DFT results

InAlBN3 [P3m1]
functional: PBEsol
remark: doubtful: it includes the strain energy of another functional's geometry
formation enthalpy: -0.4 eV/atom

Cs4HfPbCl12 [R-3m]
functional: PBEsol
formation enthalpy: -1.8 eV/atom

MgZnO2 [Fd-3m]
functional: SevenNet-l3i5 (machine-learned potential)
formation enthalpy: -2.0 eV/atom

Lu3VO7 [C2221]
functional: PBE+U
formation enthalpy: -3.6 eV/atom

Pb4SSe3 [P4/mmm]
functional: PBE
formation enthalpy: -0.6 eV/atom

Sr2ZrRuO6 [P4/mmm, No. 123]
functional: PBE
formation enthalpy: -2.5 eV/atom

Cs2HgI4 (cesium tetraiodomercurate(II)) [P2_1, No. 4]
functional: PBEsol
formation enthalpy: -1.2 eV/atom

HgSiS3, two-dimensional crystal
functional: PBE
remark: doubtful: it includes the strain energy of another functional's geometry
formation enthalpy: -0.1 eV/atom

B2NAs [P3m1, No. 156]
functional: PBEsol
remark: doubtful: it includes the strain energy of another functional's geometry
formation enthalpy: 0.1 eV/atom

theta-tantalum mononitride
functional: revTPSS
formation enthalpy: -1.2 eV/atom
expt.: TaN (phase not stated): formation enthalpy -252.3 kJ/mol (298 K)

Ba4GeSeTe4 [R3m, No. 160]
functional: MACE-MPA-0 (machine-learned potential)
formation enthalpy: -1.4 eV/atom

Li3Zr2Ir3B [R3m]
functional: PBEsol
formation enthalpy: -0.4 eV/atom

InGa2Sb3Te9, two-dimensional crystal
functional: MACE-MPA-0 (machine-learned potential)
formation enthalpy: -0.2 eV/atom

In4PAs2Sb [Cm, No. 8]
functional: PET-MAD-S 1.6+D3(BJ) (machine-learned potential)
formation enthalpy: -0.3 eV/atom

KAgTe [P4/nmm, No. 129]
functional: RPBE
remark: doubtful: it includes the strain energy of another functional's geometry
formation enthalpy: -0.6 eV/atom

NbZrSn2O8 [P-4m2, No. 115]
functional: PBEsol
formation enthalpy: -2.3 eV/atom

Pt5S4 [P2_1/c, No. 14]
functional: PET-OMAD-S (machine-learned potential)
formation enthalpy: -0.4 eV/atom

TaV2N3 [P-6m2, No. 187]
functional: PBE
formation enthalpy: -1.1 eV/atom

Sn3As4 [I-43d, No. 220]
functional: rev-vdW-DF2
formation enthalpy: 0.1 eV/atom

YAl3O6 [C2/m, No. 12]
functional: MACE-MPA-0 (machine-learned potential)
formation enthalpy: -3.2 eV/atom

RuCoIrPdSi8 [Pmm2]
functional: RPBE
remark: doubtful: it includes the strain energy of another functional's geometry
formation enthalpy: -0.3 eV/atom

Zr2N2O [I4/mmm, No. 139]
functional: PBE
formation enthalpy: -2.2 eV/atom

CaPb3 [Pm-3m]
functional: SevenNet-0 (machine-learned potential)
formation enthalpy: -0.3 eV/atom

In2Ga2P2SbAs [Pmm2]
functional: PBE
formation enthalpy: -0.2 eV/atom

Ag9In2Sn [P2/m]
functional: MACE-MPA-0 (machine-learned potential)
formation enthalpy: 0.0 eV/atom

BiCl3 (bismuth trichloride) [P-3, No. 147]
functional: PBE+D3(BJ)
formation enthalpy: -1.1 eV/atom
expt.: BiCl3 (phase not stated): formation enthalpy -379.1 kJ/mol (298 K)

SnGe3C4 [R-3m]
functional: r²SCAN
formation enthalpy: 0.6 eV/atom

BaPbZr2O6 [Pmm2, No. 25]
functional: r²SCAN
formation enthalpy: -3.2 eV/atom

SrPbRu2O6 [I-42m, No. 121]
functional: optB88-vdW
remark: doubtful: it includes the strain energy of another functional's geometry
formation enthalpy: -1.8 eV/atom

Cu2VN2Br [P-6m2]
functional: SevenNet-l3i5 (machine-learned potential)
formation enthalpy: 0.0 eV/atom

Ba3Ge [P6_3/mcm, No. 193]
functional: PBE+D3(BJ)
formation enthalpy: -0.2 eV/atom

TiTaNb2N4 [P4/mmm, No. 123]
functional: PBEsol
formation enthalpy: -1.3 eV/atom